DFT results

DFT (r2SCAN) gives orthorhombic MnCo (space group Pmma, orthorhombic) (+1% biaxial strain in the (001) plane, other dimensions held) a lowest optical phonon frequency at Γ (imaginary shown as negative) of 152.3 1/cm.